With r2SCAN meta-GGA, we obtain for ScHf₆Sn₂N₆ (space group R-3m) a volume of 13.9 Å3/atom.
Calculations on Na₃Pr₂YO₆ (space group Fddd) with PBEsol with ACBN0's U's (remark: 4f levels left out) yield a site-averaged ACBN0 Hubbard correction U for the p manifold of the anion with the highest electronegativity of 8.3 eV.